Al$_2$SbAs in P-4m2, #115, interstitial Mo atom, alloy with ordered site occupancies
functional: DD-RSH-CAM
closest molybdenum–aluminum distance, charge state +2: 2.71 angstrom
closest molybdenum–aluminum distance, charge state +1: 2.64 angstrom
closest molybdenum–aluminum distance, charge state 0: 2.63 angstrom